Calculated properties

| Formula | Symmetry | System | Functional | Remark | Mean phonon scattering rate at 0.5 THz due solely to defect-induced IFC changes [ns⁻¹] | Mean phonon scattering rate at 1 THz due solely to defect-induced IFC changes [ns⁻¹] | Mean phonon scattering rate at 1.5 THz due solely to defect-induced IFC changes [ns⁻¹] | Mean phonon scattering rate at 2 THz due solely to defect-induced IFC changes [ns⁻¹] | Mean phonon scattering rate at 3 THz due solely to defect-induced IFC changes [ns⁻¹] | Mean phonon scattering rate at 4 THz due solely to defect-induced IFC changes [ns⁻¹] |
|---|---|---|---|---|---|---|---|---|---|---|
| ZnInGaO₄ | R3m | Na-for-Zn substitution, ordered structure, -1 charge state, defect concentration 1×10²⁰ cm⁻³, electron-phonon scattering neglected | PBEsol (partly with r²SCAN force constants) + T-matrix and Boltzmann transport | the same calculation in r2SCAN missed its lab check on dopants that give free carriers; the defect's scattering is probably a little low; the change in the bonds probably reaches beyond the atoms calculated; the real, disordered material conducts heat much less well | 0.015 | 0.22 | 1.6 | 5.3 | 49 | 27 |